r²SCAN+rVV10 shifted to the HSE06 gap gives C₃₁H₁₆BF₁₃N₂ [P1, No. 1] a static index of refraction (electronic only) of 1.89, a high-frequency dielectric constant of 3.58, a static electronic birefringence of 0.432, a birefringence at 589 nm of 3.437, a photon energy at which the direct absorption coefficient reaches 1 μm⁻¹ of 2.04 eV and a calculated E_onset − Eg of 0.00 eV.

r²SCAN+U shifted to the HSE06 gap gives VO2 [P4/ncc] a static index of refraction (electronic only) of 2.38, a high-frequency dielectric constant of 5.65, a refractive index n (λ = 589 nm) of 2.54, a static electronic birefringence of 0.316, a birefringence at 589 nm of 0.408 and a photon energy at which the direct absorption coefficient reaches 1 μm⁻¹ of 2.57 eV. In the lab, VO2 (P21/c) shows a refractive index of 2.59 and an electronic permittivity of 9.7.